Q: What does r2SCAN give for Mg2Au6Ga (space group P42/mnm)?
A: The partial DOS of Au 5d states at EF per eV and Au atom is 0.057, the partial DOS of Ga 4s states at EF per eV and Ga atom is 0.084 and the partial DOS of Ga 4p states at EF per eV and Ga atom is 0.36.

Task: estimate the r2SCAN result for thenardite (Na2SO4) (space group Fddd, orthorhombic).
Answer: energy separation between the two highest valence bands 0.09 eV

Task: estimate the r2SCAN+rVV10 result for C9H7AgN2 (space group P2_1, monoclinic).
Answer: shear modulus G 6.0 GPa, Young's modulus of elasticity 15.6 GPa, Poisson's ratio σ 0.29, volumetric mass density 2.12 g/cm^3, bulk modulus (K) 9.0 GPa and universal anisotropic index 9.1

Task: estimate the r2SCAN result for Ba2Ir2As2N (space group P-1).
Answer: imaginary part of the interband dielectric function at 3 eV 8.8 and imaginary part of the interband dielectric function at 5 eV 6.2

Q: What does r2SCAN give for WCrRh6 (space group P4/mmm)?
A: The ⟨q_Bader⟩(W) is 1.13 e, the ⟨q_Bader⟩(Cr) is 1.02 e and the ⟨q_Bader⟩(Rh) is -0.36 e.

Q: What does r2SCAN give for ZnPd4Sc2Ca (space group R-3m, rhombohedral)?
A: The theoretical energy gap is 0.00 eV.

Task: estimate the r2SCAN result for YNi2Zn (space group Pmma).
Answer: elastic stiffness C44 64.3 GPa, elastic stiffness C55 21.4 GPa and elastic stiffness C66 70.7 GPa

Q: What does r2SCAN give for Al2Pd4MgY (space group R-3m, rhombohedral)?
A: The cell volume per atom is 16.8 Å³ per atom.